{"compound": "hexagonal Zr5Ta", "space_group": "P-62m, No. 189", "method": "r²SCAN", "cell volume per atom [Å3/atom]": 22.5}
{"compound": "W2Ni2AgAu", "space_group": "Imma", "system": "on the lattice of W2Pt2AgAu", "method": "PBEsol", "calculated bandgap energy [eV]": 0.00}
{"compound": "GeSb2SeTe3", "space_group": "Pm", "system": "-1% biaxial strain in the (001) plane", "method": "rev-vdW-DF2", "longest Sb–neighbour distance in the first coordination sphere [Å]": 3.178, "strain perpendicular to the (001) plane [%]": 1.161}
{"compound": "C5H4N2O3Se2", "space_group": "P-1", "system": "on the lattice of C5H4N2O3S2", "method": "HSE06+D3", "CBM effective mass [m_0]": 2.40}
{"compound": "cubic tungsten carbide (WC)", "space_group": "Fm-3m, No. 225", "method": "r²SCAN", "electronic DOS in a window of about ±0.2 eV centered on the Fermi energy [states/eV per atom]": 0.530, "mean Fermi speed [10⁵ m/s]": 7.513, "energy relative to the WC-type phase [meV atom⁻¹]": 497.2}
{"compound": "Nb4TeS7", "space_group": "P3m1", "system": "+2.25% shear strain between [11-20] and [0001]", "method": "LDA", "electronic DOS in a window of about ±0.4 eV centered on the Fermi energy [states/eV per atom]": 0.549}
{"compound": "trigonal Sr2In6Ga", "space_group": "P-3m1, No. 164", "method": "MACE-MPA-0 (machine-learned potential)", "C44 [GPa]": 12.06, "VRH Poisson's ratio": 0.342, "polycrystalline longitudinal elastic wave velocity v_l [km/s]": 2.799, "polycrystalline transverse sound velocity [km/s]": 1.371, "Θ_D (elastic) [K]": 150.5}
{"compound": "hexagonal carbon diselenide (CSe2)", "space_group": "P6_3/mmc, No. 194", "method": "HSE06", "electronic DOS in a window of about ±0.2 eV centered on the Fermi energy [states/eV per atom]": 0.511}